DFT results

crystal; symmetry; method; remark; net magnetic moment μ [μB per atom]
Cs2TlGdO4; P21; DFT-r2SCAN; the magnetic order is undecided; 0.88
barium tetraborate (BaB4O7); Pmn21, orthorhombic; DFT-r2SCAN; -; 0.00
TlRbSe2; I-42d, tetragonal; r²SCAN+rVV10; -; 0.00
RbSmSe2; R-3m; DFT-PBE; 4f moments left out; 0.00
Mn4CaO8; P-1, triclinic; r²SCAN+U+rVV10; -; 0.00
CuRuMn4; P4/nmm, tetragonal; DFT-r2SCAN; -; 0.00
PtMnTi2Sb2; R3m, rhombohedral; DFT-r2SCAN; the magnetic order is undecided; 0.17
Cu3SiS4; Pmn21, orthorhombic; DFT-PBE; -; 0.00
LiCaIr; Pnma; DFT-r2SCAN; -; 0.00
Sn2VWO6; P1; r²SCAN+rVV10; -; 0.00
Lu2AgTaO6; R3; r²SCANh; -; 0.00
UAuO4; P21/c, monoclinic; DFT-r2SCAN; -; 0.00